Simulation summary

monoclinic TeO2 (space group C2/c), O_i center | r²SCAN+rVV10 with HSE06 band edges (remark: further charges may be stable) | ε(0/−2) − E_v 2.00 eV | E_c − ε(0/−2) 1.77 eV
orthorhombic TaLaO4 (space group Cmc2_1), Eu_La center | r²SCAN with HSE06 band edges (remark: The perfect crystal gains by a distortion that a defect or a carrier set off in another calculation, so it is probably unstable at 0 K, and these numbers are for the undistorted form) | ε(0/−1) − E_v 3.48 eV | E_c − ε(0/−1) 1.44 eV
K3Au3Sb2 (space group R-3m), Au vacancy | r²SCAN+rVV10 with HSE06 band edges | ε(+1/0) − E_v 0.60 eV | E_c − ε(+1/0) 0.80 eV | ε(0/−1) − E_v 0.71 eV | E_c − ε(0/−1) 0.68 eV
GaAl3N4 (space group P-43m), N vacancy | HSE06 | ε(+3/+2) − E_v 0.59 eV | E_c − ε(+3/+2) 4.04 eV | ε(+2/+1) − E_v 0.80 eV | E_c − ε(+2/+1) 3.83 eV | ε(+1/0) − E_v 3.93 eV | E_c − ε(+1/0) 0.70 eV
monoclinic ZrO2 (space group P2_1/c), (H_i–Sr_Zr) defect complex | PBE0 (remark: the host may rearrange around Sr_Zr–H_i(+1)) | ε(+1/−1) − E_v 1.48 eV
monoclinic ordered AgBSe0.5S1.5 (space group C2), H_i center | r²SCAN with HSE06 band edges | ε(+1/−1) − E_v 1.01 eV | E_c − ε(+1/−1) 1.73 eV
α-quartz SiO2 (space group P3221), F on O's site next to Mg on Si's site | r²SCAN (remark: the host may rearrange around F_O–Mg_Si(+1)) | ε(+1/0) − E_v 0.16 eV
orthorhombic CdAg2SiS4 (space group Pmn2_1), V_Si center | r²SCAN with HSE06 band edges (remark: further charges may be stable) | ε(+2/+1) − E_v 0.62 eV | E_c − ε(+2/+1) 1.59 eV | ε(+1/−1) − E_v 0.86 eV | E_c − ε(+1/−1) 1.35 eV | ε(−1/−2) − E_v 1.25 eV | E_c − ε(−1/−2) 0.95 eV
orthorhombic UPbO4 (space group Pbcm), O_i center | r²SCAN with HSE06 band edges (remark: further charges may be stable) | ε(0/−2) − E_v 1.56 eV | E_c − ε(0/−2) 1.57 eV
beta-TaLi3O4, Ta_Li center, 8f (0.04, 0.1, 0.13) | r²SCAN with HSE06 band edges (remark: further charges may be stable) | ε(+4/+2) − E_v 3.95 eV | E_c − ε(+4/+2) 2.26 eV | ε(+2/+1) − E_v 4.42 eV | E_c − ε(+2/+1) 1.79 eV | ε(+1/0) − E_v 4.61 eV | E_c − ε(+1/0) 1.60 eV
monoclinic NaCaSiO4H (space group P2_1), V_Na center | r²SCAN with HSE06 band edges (remark: further charges may be stable) | ε(0/−1) − E_v 1.88 eV | E_c − ε(0/−1) 4.41 eV
tetragonal Na8CsB21O36 (space group I-4), H_i center | HSE06 | ε(+1/−1) − E_v 3.94 eV | E_c − ε(+1/−1) 2.62 eV